Q: What does PBEsol give for In4GaAl3Sb8 (I-4m2)?
A: The Voigt–Reuss–Hill shear modulus is 24.58 GPa, the Hill-averaged Young's modulus is 62.97 GPa, the elastic stiffness constant C$_{11}$ is 85.40 GPa, the elastic stiffness constant C$_{12}$ is 22.00 GPa, the elastic stiffness constant C$_{13}$ is 36.57 GPa and the elastic stiffness constant C$_{33}$ is 69.59 GPa.